{"formula": "CuTa2F12", "sg": "P-1", "xc": "r2SCAN+rVV10 and HSE06", "electronic dielectric constant": 2.27, "ionic contribution to the dielectric constant": 3.29, "index of refraction": 1.51, "optical anisotropy Δn": 0.022, "sub-bandgap reflectance": 0.041, "αel [Å³ per formula unit]": 13.9}
{"formula": "YVF6", "sg": "No. 225", "xc": "r2SCAN+U and HSE06", "remark": "has imaginary modes", "electronic dielectric constant": 2.02, "ionic contribution to the dielectric constant": 3.42, "index of refraction": 1.42, "optical anisotropy Δn": 0.000, "sub-bandgap reflectance": 0.030, "αel [Å³ per formula unit]": 8.39}
{"formula": "K2CoO2", "sg": "No. 14", "xc": "r2SCAN+U and HSE06", "electronic dielectric constant": 2.84, "ionic contribution to the dielectric constant": 3.77, "index of refraction": 1.69, "optical anisotropy Δn": 0.114, "sub-bandgap reflectance": 0.065, "αel [Å³ per formula unit]": 8.66}
{"formula": "BaGeRuO6", "sg": "P312", "xc": "r2SCAN and HSE06", "electronic dielectric constant": 4.58, "ionic contribution to the dielectric constant": 10.4, "index of refraction": 2.14, "optical anisotropy Δn": 0.371, "sub-bandgap reflectance": 0.132, "αel [Å³ per formula unit]": 16.8}